Calculated properties

| Crystal | Case | Theory | Remark | Result |
|---|---|---|---|---|
| amorphous SiO2 with 4.1 OH per nm² | C atom (in a molecule with no bond to the surface; bonded to 3 H and C; 2.9 Å above the adsorbate-free surface's top heavy atom) of intact adsorbed (3-aminopropyl)triethoxysilane, coverage 0.69 per nm² | HSE06 ΔSCF on r²SCAN+rVV10 geometries | not checked against measurements; one small patch, and a learned potential made the glass; the surface is metastable, as it has a lower form | core-level C 1s binding-energy shift (relative to C bonded to 3 H and C in gaseous APTES) 0.87 eV |
| bare α-Al2O3(1-102) | C atom (in C2H3O2; bonded to 3 H and C) of reacted acetic acid (split into C2H3O2 (on Al) and H (on O)), coverage 0.82 per nm² | r²SCAN ΔSCF on r²SCAN+rVV10 geometries | not checked against measurements; other products may be lower | C 1s XPS chemical shift referenced to the C atom bonded to C and 3 H in the free AcOH molecule -0.72 eV; ΔBE_initial-state(C 1s) vs. C bonded to 3 H and C in AcOH(g) 0.22 eV; core-hole screening contribution to the C 1s binding energy shift with respect to C bound to 3 H and another C in gaseous AcOH -0.94 eV |
| hydroxylated monoclinic HfO₂ (1̄11) facet with 2.3 terminal OH and 2.3 μ-OH groups per nm² | C atom (in C9H24HfN3O3; bonded to 3 H and N; one of 3 alike) of the adsorbed product of the step O-Hf(NEtMe)3* + O3 → O-Hf(NEtMe)2(NMeCHMe-OOOH)* (earlier: Hf(NEtMe)4 binds at O-H and loses NEtMe as HNEtMe), surface concentration Γ = 0.76 nm⁻² | HSE06 ΔSCF on r²SCAN+rVV10 geometries | not checked against measurements; the product may have lower forms | core-level C 1s binding-energy shift relative to C bonded to 3 H and N in gaseous Hf(NEtMe)4, a mean over 4 such atoms 0.03 eV |
| pristine (0001) facet of β-phase Si₃N₄ | C atom (in C6H17N2Si; bonded to 3 H and Si) of reacted SiMe2(NMe2)2 (split into C6H17N2Si (on N and Si) and H (on N)), surface concentration Γ = 0.67 nm⁻² | PBEsol ΔSCF on r²SCAN+rVV10 geometries | not checked against measurements; the surface is metastable, as it has a lower form; other products may be lower | C 1s XPS chemical shift vs. C bonded to 3 H and one Si in gas-phase BDMADMS 0.39 eV |
| adsorbate-free Ir (111) facet | C atom (bonded to 3 H and N) of intact adsorbed MeNH2, surface concentration Γ = 0.98 nm⁻² | PBEsol ΔSCF on r²SCAN+rVV10 geometries | not checked against measurements | core-level C 1s binding-energy shift (relative to C bonded to 3 H and N in gaseous MeNH2, after adding the adsorbate-free surface's work function) -0.49 eV |
| adsorbate-free Ru (0001) facet | C atom (bonded to O and Co; one of 2 alike) of intact adsorbed dicobalt hexacarbonyl tert-butylacetylene, surface concentration Γ = 0.63 nm⁻² | PBEsol ΔSCF on r²SCAN+rVV10 geometries | not checked against measurements; partly dissociated, with a bond stretched by over 18% | core-level C 1s binding-energy shift (relative to C bonded to O and Co in gaseous CCTBA, a mean over 6 such atoms, after adding the adsorbate-free surface's work function) -2.17 eV |
| Si(100)-(2×1) with two Br atoms per dimer, one at each end | C atom (in CH3; bonded to 3 H, and to Si of the surface) of reacted AlMe3 (split into C2H6AlBr (with Br from the slab, with no bond to the surface) and CH3 (on Si)), surface concentration Γ = 0.85 nm⁻² | HSE06 ΔSCF on r²SCAN+rVV10 geometries | not checked against measurements; other products may be lower | C 1s core-level shift (CLS) referenced to C coordinated by 3 H and Al in the free AlMe3 molecule -0.40 eV |
| bare monoclinic ZrO2(-111) | C atom (bonded to O and 2 C, and to O of the surface) of intact adsorbed acetone, coverage 0.75 per nm² | PBEsol ΔSCF on r²SCAN+rVV10 geometries | not checked against measurements; a bond of the surface opens | core-level C 1s binding-energy shift (relative to C bonded to O and 2 C in gaseous acetone) -1.11 eV |
| adsorbate-free Cu (100) facet | C atom (in CO; bonded to O, and to 4 Cu of the surface) of the adsorbed product of the step CoCp(CO)2 → Co(C5H5)(CO)* + CO*, surface concentration Γ = 0.99 nm⁻² | RPBE ΔSCF on r²SCAN+rVV10 geometries | not checked against measurements; the product may have lower forms | C 1s binding energy shift vs. C bound to O and Co in gaseous CpCo(CO)2 (adsorbate-free surface's work function added) -2.73 eV |